Calculated properties

Formula & Space group & Case & Functional & Remark & Result \\
\hline
ScBiSe$_{3}$ & P2$_{1}$/m & - & TASK & - & theoretical minimum direct energy gap 1.846 eV \\
ScRhFeCd & I$\bar{4}$m2 & - & HSE & doubtful: it relaxed to a cell whose proportions differ from the given one's by over 8% & volume per atom 17 Å³/atom \\
CaMgC$_{3}$ & Pmn2$_{1}$ & - & r²SCAN+D3(BJ)-ATM & - & volume per atom 14 Å³/atom \\
SrCdAsI & R$\bar{3}$m & under biaxial strain of +2% in the (0001) plane & HSE06+D3(BJ) & - & theoretical bandgap 1.4 eV \\